{"compound": "Pb₂LaTaO₆", "space_group": "#148", "method": "HSE06@PBE", "calculated direct gap E_g,dir [eV]": 4.043}
{"compound": "ScIn₂GaO₆", "space_group": "#146", "system": "(0001) biaxial strain, ε_∥ = -3.6%, ε_⊥ = 0", "method": "HSE06", "calculated direct gap E_g,dir [eV]": 4.449}